compound & case & theory & remark & fractional surface coverage by the molecules' van der Waals spheres & largest pinhole diameter [angstrom] & average adsorbate height above the surface (to the top atom of each molecule) [angstrom] \\
\hline
w-CoO(0001) with a bridging OH density of 5.7 × 10¹⁴ cm⁻² (Co native oxide model) & inhibitor layer of bis(dimethylamino)dimethylsilane (bound by SiMe2(NMe2)2 + H* → SiC4H12N* + C2H7N), 1.40 nm² cell, 0.7 molecules per nm² & r²SCAN+rVV10 & this form may be reached only by further steps & 0.29 & 7.5 & 4.0 \\
clean Ru(0001) surface & full inhibitor layer of octylphosphonic acid (bound by OctPO3H2 → PC8H18O3* + ½ H2), 1.57 nm² cell, 5.7 molecules per nm² & r²SCAN+rVV10 & some protons have moved & 1 & 0.0 & 14.0 \\
bare W$_{2}$N(001) isostructural with tetragonal β-Mo$_{2}$N & inhibitor layer of (dimethylamino)trimethylsilane (bound by SiMe3(NMe2) → SiC5H14N* + ½ H2), 1.46 nm² cell, 0.7 molecules per nm² & r²SCAN+rVV10 & the slab has a lower form & 0.30 & 9.5 & 5.0 \\
bare TiN(100) & inhibitor layer of p-toluidine (bound by toluidine → C7H8N* + ½ H2), 1.78 nm² cell, 0.6 molecules per nm² & r²SCAN+rVV10 & - & 0.25 & 10.6 & 4.2 \\
clean tungsten-terminated WC(0001) & full inhibitor layer of (dimethylamino)trimethylsilane (bound by SiMe3(NMe2) → SiC4H12N* + CH3*), 0.88 nm² cell, 1.1 molecules per nm² & r²SCAN+rVV10 & another form of the layer is likelier; sensitive to the site; this form may be reached only by further steps & 0.60 & 4.0 & 4.3 \\
clean Co(0001) surface & inhibitor layer of trimethoxy(propyl)silane (bound by Si(nPr)(OMe)3 → SiC6H15O3* + ½ H2), 1.47 nm² cell, 0.7 molecules per nm² & r²SCAN+rVV10 & a molecule has in effect broken & 0.37 & 6.5 & 5.0 \\
clean Cu(111) surface & inhibitor layer of dichlorodimethylsilane (bound by SiMe2Cl2 → SiC2H6Cl* + Cl*), 1.48 nm² cell, 0.7 molecules per nm² & r²SCAN+rVV10 & this layer may not form & 0.29 & 7.1 & 4.1 \\
disordered RuO$_{2}$ layer on Ru(0001), with 3.8 OH per nm² (a model of ruthenium's native oxide) & full inhibitor layer of 3-hexyne (bound by hexyne → C6H10*), 1.57 nm² cell, 0.6 molecules per nm² & r²SCAN+rVV10 & one more molecule would fit; one patch of a glass that a learned potential made & 0.23 & 8.9 & 3.5 \\
clean W(110) surface & inhibitor layer of butanethiol (bound by BuSH → C4H9S* + ½ H2), 1.48 nm² cell, 0.7 molecules per nm² & r²SCAN+rVV10 & - & 0.20 & 8.4 & 5.4 \\
bare cubic TaN(100), distorted & inhibitor layer of pyridine (bound by pyridine → C5H4N* + ½ H2), 1.54 nm² cell, 0.6 molecules per nm² & r²SCAN+rVV10 & its electronic state is in doubt; r2SCAN+rVV10's magnetism here may be an artefact & 0.14 & 12.0 & 4.9 \\
amorphous HfO$_{2}$ with 6.7 OH per 100 Å² of surface & inhibitor layer of 1-octanethiol (bound by OctSH + OH* → C8H17S* + H2O), 1.19 nm² cell, 0.8 molecules per nm² & r²SCAN+rVV10 & one patch of a glass that a learned potential made & 0.46 & 5.4 & 2.3 \\